- gallium-doped germanium grown at 900 °C with a dopant concentration of 10^20.11 cm⁻³: VASP (PBEsol with hybrid band edges) log₁₀ of the valence-band hole concentration in cm⁻³ 20.11, acceptor ionization energy EA 0.00817 eV, chemical-potential supersaturation -0.400 eV